{"compound": "Ca2NiZn7", "space_group": "#21", "system": "Au-for-Zn substitution (AuZn) (site 2 of 5), substituted fraction x = 1/21", "method": "MS0", "remark": "doubtful", "mean density of states in a window of roughly ±0.4 eV centred on EF [states/eV per atom]": 0.447}
{"compound": "K2H2Co3V2O10", "space_group": "#12", "system": "F-for-O substitution (F(O)) (site 4 of 4), substituted fraction x = 1/20", "method": "DFT (r2SCAN)", "remark": "doubtful", "mean density of states in a window of roughly ±0.4 eV centred on EF [states/eV per atom]": 0.065, "spin polarization P close to the Fermi level [%]": -99.67, "total magnetic moment per cell [μ_B]": 17, "max. atomic spin moment ms [μ_B]": 2.618}
{"compound": "NiCr2Te4", "space_group": "#141", "method": "DFT (r2SCAN)", "remark": "doubtful", "mean density of states in a window of roughly ±0.4 eV centred on EF [states/eV per atom]": 0.587, "spin polarization P close to the Fermi level [%]": 42.52, "max. atomic spin moment ms [μ_B]": 3.220}
{"compound": "Zr2Pt3NiSi4", "space_group": "P-4m2", "system": "neutral Si vacancy (site 2 of 3), 40-atom cell", "method": "WC", "mean density of states in a window of roughly ±0.4 eV centred on EF [states/eV per atom]": 0.493}
{"compound": "A15 Mo3Al", "space_group": "#223", "system": "Co-for-Mo substitution (CoMo), Co doping level: 16.7%", "method": "BLYP", "mean density of states in a window of roughly ±0.4 eV centred on EF [states/eV per atom]": 0.761, "spin polarization P close to the Fermi level [%]": 0.25, "total magnetic moment per cell [μ_B]": 0.679, "max. atomic spin moment ms [μ_B]": 0.566}
{"compound": "Ba2PtPdGa6", "space_group": "#166", "system": "Hg-for-Ga substitution (HgGa), substituted fraction x = 1/18", "method": "DFT-PBEsol", "mean density of states in a window of roughly ±0.4 eV centred on EF [states/eV per atom]": 0.324}
{"compound": "La2Pt3AgSn4", "space_group": "P-4m2", "system": "neutral Pt vacancy (5-fold site), 30-atom cell", "method": "OFR2", "mean density of states in a window of roughly ±0.4 eV centred on EF [states/eV per atom]": 0.486}
{"compound": "CrB-type NbB", "system": "O-for-B substitution (OB), substituted fraction x = 1/14", "method": "r2SCAN+rVV10", "mean density of states in a window of roughly ±0.4 eV centred on EF [states/eV per atom]": 0.292}
{"compound": "Sc2C", "space_group": "#166", "system": "neutral Sc-site vacancy (VSc), simulation box of 36 atoms", "method": "DFT (LDA)", "mean density of states in a window of roughly ±0.4 eV centred on EF [states/eV per atom]": 0.795}
{"compound": "Nb3Mo3CoAl", "space_group": "#146", "method": "hybrid DFT (HSE06)", "mean density of states in a window of roughly ±0.4 eV centred on EF [states/eV per atom]": 0.591, "spin polarization P close to the Fermi level [%]": 11.88, "max. atomic spin moment ms [μ_B]": 2.257}
{"compound": "Ca4PdAg", "space_group": "P4/mcc", "system": "Zn substituting for Pd, 1 in 4", "method": "r2SCAN+rVV10", "mean density of states in a window of roughly ±0.4 eV centred on EF [states/eV per atom]": 0.669}
{"compound": "Nb2MoCN2", "space_group": "#156", "method": "r2SCAN-L", "mean density of states in a window of roughly ±0.4 eV centred on EF [states/eV per atom]": 0.217}
{"compound": "tetragonal GeP", "system": "neutral interstitial H atom (H(i)), simulation box of 32 atoms", "method": "DFT (r2SCAN)", "mean density of states in a window of roughly ±0.4 eV centred on EF [states/eV per atom]": 0.236}
{"compound": "hexagonal ZrO", "space_group": "#189", "system": "Rh-for-Zr substitution (RhZr) (6-fold site), substituted fraction x = 1/18", "method": "DFT (r2SCAN)", "mean density of states in a window of roughly ±0.4 eV centred on EF [states/eV per atom]": 0.213}
{"compound": "Ta2Nb3Ru5", "space_group": "P2/m", "method": "BEEF-vdW", "mean density of states in a window of roughly ±0.4 eV centred on EF [states/eV per atom]": 0.620}
{"compound": "MnFeSi2", "space_group": "#123", "system": "Ru-for-Fe substitution (RuFe), substituted fraction x = 1/8", "method": "r2SCAN+rVV10", "mean density of states in a window of roughly ±0.4 eV centred on EF [states/eV per atom]": 0.682}
{"compound": "Sc4PdAu2Ga", "space_group": "#166", "system": "neutral antisite Sc on the Pd sublattice (ScPd), simulation box of 32 atoms", "method": "MS0", "mean density of states in a window of roughly ±0.4 eV centred on EF [states/eV per atom]": 0.733}
{"compound": "Hf5TiNbN7", "space_group": "#160", "method": "DFT-PBEsol", "mean density of states in a window of roughly ±0.4 eV centred on EF [states/eV per atom]": 0.339}
{"compound": "TiMo2NbC4", "space_group": "#2", "system": "neutral Nb-site vacancy (VNb), simulation box of 32 atoms", "method": "DFT (r2SCAN)", "mean density of states in a window of roughly ±0.4 eV centred on EF [states/eV per atom]": 0.328}
{"compound": "cubic Laves phase LaIr2", "method": "PBEsol+SOC", "mean density of states in a window of roughly ±0.4 eV centred on EF [states/eV per atom]": 0.788}
{"compound": "TiNb14Al", "space_group": "#123", "system": "neutral Nb-site vacancy (VNb) (site 1 of 5), simulation box of 32 atoms", "method": "DFT-PBEsol", "mean density of states in a window of roughly ±0.4 eV centred on EF [states/eV per atom]": 1.187}
{"compound": "ZrTiCSe", "space_group": "P63mc", "system": "B substituting for C, 1 in 8", "method": "TM", "mean density of states in a window of roughly ±0.4 eV centred on EF [states/eV per atom]": 0.283}
{"compound": "ZrTaNb2", "space_group": "#123", "method": "rev-vdW-DF2", "mean density of states in a window of roughly ±0.4 eV centred on EF [states/eV per atom]": 1.474}
{"compound": "AgInSe2", "space_group": "R-3m", "system": "As substituting for Ag, 1 in 13", "method": "DFT-PBEsol", "mean density of states in a window of roughly ±0.4 eV centred on EF [states/eV per atom]": 0.252}
{"compound": "cubic Ga₃RuTb", "space_group": "Pm-3m, No. 221", "system": "neutral Tb antisite on the Ru site, 30-site supercell", "method": "DFT (r2SCAN)", "mean density of states in a window of roughly ±0.4 eV centred on EF [states/eV per atom]": 0.518, "spin polarization P close to the Fermi level [%]": -27.86, "total magnetic moment per cell [μ_B]": 42.85, "max. atomic spin moment ms [μ_B]": 6.108}
{"compound": "Mn8V3FeAl4", "space_group": "Pm-3m", "method": "mBEEF", "remark": "doubtful", "mean density of states in a window of roughly ±0.4 eV centred on EF [states/eV per atom]": 0.702, "spin polarization P close to the Fermi level [%]": -16.75, "max. atomic spin moment ms [μ_B]": 2.709}
{"compound": "La2YMn4Sn4", "space_group": "#71", "method": "hybrid DFT (HSE06)", "remark": "not the ground state", "mean density of states in a window of roughly ±0.4 eV centred on EF [states/eV per atom]": 0.522, "spin polarization P close to the Fermi level [%]": -60.52, "max. atomic spin moment ms [μ_B]": 4.367}
{"compound": "C15 Laves phase TaV2", "system": "Cd-for-Ta substitution (Cd(Ta)), substituted fraction x = 1/8", "method": "hybrid DFT (HSE06)", "mean density of states in a window of roughly ±0.4 eV centred on EF [states/eV per atom]": 0.634}
{"compound": "W2N", "space_group": "#194", "system": "neutral N-site vacancy (VN), simulation box of 24 atoms", "method": "hybrid DFT (HSE06)", "mean density of states in a window of roughly ±0.4 eV centred on EF [states/eV per atom]": 0.495}
{"compound": "Ca3LaTi4O12", "space_group": "Pm", "system": "Sc substituting for Ti (site 2 of 2), 1 in 8", "method": "WC", "mean density of states in a window of roughly ±0.4 eV centred on EF [states/eV per atom]": 0.147}
{"compound": "ordered Zr0.5Ti0.5N", "space_group": "#164", "system": "neutral Ti-site vacancy (VTi), simulation box of 32 atoms", "method": "DFT-PBEsol", "mean density of states in a window of roughly ±0.4 eV centred on EF [states/eV per atom]": 0.327}
{"compound": "HfPd2Cu", "space_group": "#123", "system": "neutral Cu-site vacancy (VCu), simulation box of 32 atoms", "method": "DFT-PBEsol", "mean density of states in a window of roughly ±0.4 eV centred on EF [states/eV per atom]": 0.331}